First-principles data

Crystal, System, Theory, Lattice thermal conductivity (a) [W/(m K)], Lattice thermal conductivity (b) [W/(m K)], Lattice thermal conductivity (c) [W/(m K)]
o'-phosphorus(V) oxide, for T = 300 K, r2SCAN+rVV10, 4.1, 14, 5.5